{"compound": "K2TaNbO6", "space_group": "Amm2", "system": "+1.5% biaxial strain in the (001) plane", "method": "PET-MAD-S 1.6 (machine-learned potential)", "volume [Å³/atom]": 13.1}
{"compound": "Lu2BeP2S", "space_group": "No. 187", "method": "revTPSS", "directionally averaged hole effective mass (harmonic mean) [m₀]": 0.386}